Simulation summary

In4SeS3 [P1] by LDA → theoretical energy gap 1.0 eV